Computed values

## MnP-type ZrTe in Pnma, (001) surface, 3.5 Å film
DFT (PBE) results
work function: 4.0 eV

## NbWO4, (100) slab, ~10 Å thick ({110} of the parent tetragonal lattice)
r2SCAN meta-GGA results
work function: 4.7 eV

## Hf2Zr3N5 in C2/m, (100) surface, 9.3 Å film
r²SCAN+SOC results
work function: 3.9 eV

## hexagonal rhenium diboride, (10-10) surface, thickness t = 7.6 Å
r2SCAN meta-GGA results
work function: 4.8 eV

## WMo in Imma, (010) surface, 8.9 Å film
DFT (PBE) results
work function: 4.9 eV

## TiTaSi4, (110) slab, about 8 Å thick, orientation given in the ordered crystal's axes, with aluminum in place of the outermost silicon
DFT (PBE) results
work function: 4.4 eV

## zirconium(IV) carbide (ZrC), (001) slab, ca. 12 Å thick, outermost zirconium exchanged for niobium
DFT (PBE) results
work function: 3.8 eV

## SrCu2Ga in R-3m, (11-20) surface, thickness t = 6.3 Å
DFT (PBEsol) results
work function: 3.5 eV